Compound & System & Theory & Remark & Result \\
\hline
sphalerite-type AlN with Ca and Zr occupying 8.33% and 8.33% of the cation sublattice, respectively & unstressed, disorder represented by a single Al$_{40}$Ca$_{4}$Zr$_{4}$N$_{48}$ quasirandom cell & DFT (PBEsol) & not checked against measurements & lattice constant a 4.491 Å \\
gas-phase ligand-exchange reaction SiCl(CH$_{3}$)$_{3}$ + BH$_{3}$ → SiH(CH$_{3}$)$_{3}$ + BH$_{2}$Cl & - & CCSD(T)//ωB97X-D3(BJ) & not checked against measurements & enthalpy change of the reaction at 298 K 14.9 kJ mol⁻¹ \\
chlorine-terminated m-HfO$_{2}$($\bar{1}$11) with a Cl surface density of 9.2 nm⁻² & ligand transfer Cl* + BBr3 → Br* + BClBr2, which hands Br to a top Hf atom (originally bonded to 4 O and 3 Cl), lateral cell area of 1.31 nm² & rev-vdW-DF2//r2SCAN+rVV10 & r2SCAN+rVV10 missed its lab check on barriers; a lower path may exist; includes the strain of a crowded layer & activation energy from the adsorbed state 1.45 eV; energy of the TS referenced to the separated reactants 1.12 eV; effective activation energy E$_{a}$,eff (largest uphill climb from any state to a later one, desorption included) 1.45 eV \\
clean Mo(110) vs. a-Si$_{3}$N$_{4}$ bearing 4.3 NH$_{2}$/nm² and 4.3 NH/nm² & initial uptake of Mo(CO)6 after the inhibitor aniline (100 Pa; a full layer wherever it stays), precursor supplied at 10 Pa & transition-state theory on optB88-vdW//r2SCAN+rVV10 (no better than guessing on published processes) & r2SCAN+rVV10 missed its lab check on sticking probabilities; first steps on ideal surfaces, not a film's selectivity; one patch of a glass that a learned potential made; the slab has a lower form; this approach missed its lab check on selectivity; uptake on Mo(110) may be too low & log10 of the relative uptake rate on Mo(110) versus Si$_{3}$N$_{4}$ at 150 °C -7.6; log10 of the relative uptake rate on Mo(110) versus Si$_{3}$N$_{4}$ at 250 °C -6.7; log10 of the relative uptake rate on Mo(110) versus Si$_{3}$N$_{4}$ at 350 °C -6.3 \\
gas-phase ligand-exchange reaction NbI$_{5}$ + AlH(CH$_{3}$)$_{2}$ → NbHI$_{4}$ + Al(CH$_{3}$)$_{2}$I & - & r2SCAN-D4//ωB97X-D3(BJ) & not checked against measurements & enthalpy change of the reaction at 298 K -77.7 kJ mol⁻¹ \\
gas-phase reaction between MoBr$_{4}$ and atomic H yielding MoBr$_{3}$ and HBr by abstraction & - & transition-state theory with Eckart tunneling on ωB97M-V//ωB97X-D3(BJ) & not checked against measurements & log10 rate constant (cm3 molecule-1 s-1, 100 °C, high-P limit) -12.5; log10 rate constant (cm3 molecule-1 s-1, 200 °C, high-P limit) -11.9; log10 rate constant (cm3 molecule-1 s-1, 300 °C, high-P limit) -11.5; log10 rate constant (cm3 molecule-1 s-1, 400 °C, high-P limit) -11.2 \\
amorphous InGaZnO4 of low density (5.53 g/cm³) & Ga atom (neighbours O at 1.79, 1.83, 1.89 and 1.95 Å; nearest metal Zn at 2.82 Å; 3.06 Å from the defect) at an O vacancy (charge +2; the missing O was bonded to 1 In and 2 Ga; nearest metals In at 2.3 Å, Ga at 2.5 Å, Zn at 2.9 Å, Ga at 3.1 Å and Ga at 3.5 Å) & r2SCAN ΔSCF & not checked against measurements; a learned potential made the glass; without the cell's charged background, about 0.2 eV higher per unit of positive charge & Ga 2p core-level binding energy shift relative to the Ga average in the defect-free film 0.44 eV \\
α-cristobalite SiO2(101) with 4.9 single silanols per nm² & reaction O-AlMe2* + OH → O-AlMe(CH2)* + H2O (hydrogen abstraction by a radical; following O-H* + AlMe3 → O-AlMe2* + CH4; the grafted Al is bonded to one O and one OH of the surface), 1.63 nm² cell & r2SCAN+rVV10 & not checked against measurements; no saddle was found & activation barrier (from the start of the path) 0.00 eV; maximum rise in energy from any state to a later one on the full reaction and desorption profile 0.21 eV \\
gaseous YS & name: yttrium monosulfide & binary-encounter-Bethe (BEB) theory on Hartree-Fock orbitals with an ωB97M-V threshold & not checked against measurements; Hartree-Fock's electronic state may differ from DFT's & total electron-impact ionization cross section Q$_{ion}$(8 eV) 0.707 Å²; total electron-impact ionization cross section Q$_{ion}$(10 eV) 2.27 Å²; total electron-impact ionization cross section Q$_{ion}$(12 eV) 4.20 Å²; total electron-impact ionization cross section Q$_{ion}$(15 eV) 6.44 Å²; total electron-impact ionization cross section Q$_{ion}$(20 eV) 8.73 Å²; total electron-impact ionization cross section Q$_{ion}$(30 eV) 10.7 Å² \\
La$_{2}$Si$_{2}$O$_{7}$ (amorphous) & reaction Si-O + H2O → Si-OH + H-O of one molecule with one Si-O bond, attack on Si with 4 O ligands, at one bond of length 1.61 Å selected for a low TS, leaving O attached to 1 Si and 2 La at 115° and 144° relative to the bond & r2SCAN+rVV10 & a learned potential made the glass; other bonds change too; the attacked bond doesn't fully break & zero-point contribution to the energy of reaction (referenced to the isolated molecule and pristine glass) 0.11 eV \\
Ru(0001) slab with H adatoms in threefold fcc sites at full monolayer coverage & C atom (in C4HF6; bonded to H and 2 C, and to Ru of the surface) of reacted hexafluorobutadiene (turned into C4HF6 (with H from the slab, on Ru)), adsorbate coverage of 0.99 per nm² & PBEsol ΔSCF on r2SCAN+rVV10 geometries & its lab check passed, but had no case like this; other products may be lower & binding energy E$_{b}$ of the carbon 1s level with respect to the Fermi energy after calibration to one experimental line 284.27 eV \\
bare m-WO$_{3}$(001) surface & ordered monolayer of the thiol C10H5F17S (R-SH → RS* + H*, R = 1H,1H,2H,2H-perfluorodecyl, H* on a surface anion), areal density 1.84 nm⁻², 1-molecule supercell & r2SCAN+rVV10 on rev-vdW-DF2 geometries & this kind of calculation missed its lab check; such changes were mostly too negative; protons moved, so the layer isn't quite the equation's product & change in work function after coating, taken as the vacuum-level step with band bending neglected -0.51 eV \\